Y8Zn2In (C2/m); r2SCAN+rVV10 (remark: doubtful: it includes the strain energy of another functional's geometry); formation energy: -0.26 eV atom⁻¹
HfZrNi2Au (Cmmm); DFT (PBEsol); formation energy: -0.61 eV atom⁻¹
HfSi2 (P6222); r2SCAN+D3(BJ)-ATM; formation energy: -0.50 eV atom⁻¹
TaO (Pm-3m); SevenNet-l3i5 (machine-learned potential); formation energy: -2.02 eV atom⁻¹
Ca2Rh2Fe2AsP3 (C2); DFT-LDA (remark: doubtful: it includes the strain energy of another functional's geometry); formation energy: -0.93 eV atom⁻¹
ZrTa4C5 (I4/mmm); PET-OMAD-S (machine-learned potential); formation energy: -0.75 eV atom⁻¹
MgNbRuAl (F-43m); HSE06 hybrid DFT (remark: doubtful: it includes the strain energy of another functional's geometry); formation energy: -0.44 eV atom⁻¹
CaHOAt (C2/m); LAK (remark: doubtful: it includes the strain energy of another functional's geometry); formation energy: -2.00 eV atom⁻¹
Mg3Pd4Al2 (P-3m1); r2SCAN meta-GGA; formation energy: -0.73 eV atom⁻¹
GeSi2 (P21/m); r2SCAN+rVV10; formation energy: 0.01 eV atom⁻¹
Hf2PtSe3Te3 (Cm), sheet, 1 layer; rVV10; formation energy: -0.65 eV atom⁻¹
In2STe2 (Imm2); r2SCAN+D4; formation energy: -0.53 eV atom⁻¹
V4NiGa (Cmmm); DFT (PBEsol); formation energy: -0.24 eV atom⁻¹
Mg3WO6 (P21/c); r2SCAN meta-GGA; formation energy: -2.72 eV atom⁻¹
KZrSe2F (P21/m); r2SCAN meta-GGA; formation energy: -2.25 eV atom⁻¹
MgZr3Sc3Sn (Pm); DFT (PBEsol); formation energy: -0.20 eV atom⁻¹
Hf2Ti3CN4 (I4mm); PET-MAD-S 1.6 (machine-learned potential); formation energy: -1.79 eV atom⁻¹
LiTiSi2O6 (C2/c); r2SCAN meta-GGA; formation energy: -2.97 eV atom⁻¹
HgZn3S4 (Amm2); PET-MAD-S 1.6+D3(BJ) (machine-learned potential); formation energy: -0.84 eV atom⁻¹
CsRbInBiI6 (F-43m); PET-OMat-S (machine-learned potential); formation energy: -1.01 eV atom⁻¹
Ga2Al10As3P5Sb4 (Cm); r2SCAN meta-GGA; formation energy: -0.44 eV atom⁻¹
CoPtO3 (Cmmm); r2SCAN meta-GGA; formation energy: -0.88 eV atom⁻¹
ordered NaInAs0.5P0.5 (P-1); DFT (PBEsol); formation energy: -0.31 eV atom⁻¹
Pt3Sb2 (Ibam); rev-vdW-DF2 (remark: doubtful: it includes the strain energy of another functional's geometry); formation energy: -0.17 eV atom⁻¹